{"formula": "orthorhombic ordered Al0.5Ga0.5P0.25As0.75", "sg": "Pmm2", "xc": "DD-RSH-CAM", "calculated smallest direct gap [eV]": 2.099}
{"formula": "trigonal BaSrPCl", "sg": "P3m1", "xc": "PBEsol", "mean electron mass [electron masses]": 0.34}
{"formula": "cubic Ca4NaB3N6", "sg": "Im-3m", "xc": "PBEsol", "remark": "without LO-TO splitting", "top optical phonon [cm⁻¹]": 1757}
{"formula": "cubic VAu3Te4", "sg": "P-43m", "xc": "PET-OMAD-S+D3(BJ) (machine-learned potential)", "energy of formation [eV per atom]": 0.06}
{"formula": "trigonal RhCdTlCl6", "sg": "P312", "case": "-1% equibiaxial strain in (10-10)", "xc": "mBJ", "calculated smallest direct gap [eV]": 2.744}
{"formula": "Al4PAs2Sb", "sg": "R3m", "xc": "PBEsol", "lowest optical phonon at the zone centre (negative if imaginary) [cm⁻¹]": 47.04}
{"formula": "MoSi2-type PdTi2", "sg": "I4/mmm", "case": "-0.75% [100] uniaxial strain", "xc": "LDA", "lowest optical phonon at the zone centre (negative if imaginary) [cm⁻¹]": 160.3}
{"formula": "monoclinic ZnSeF", "sg": "C2", "case": "+1.6% equibiaxial strain in (001)", "xc": "r²SCAN", "calculated band gap [eV]": 1.80}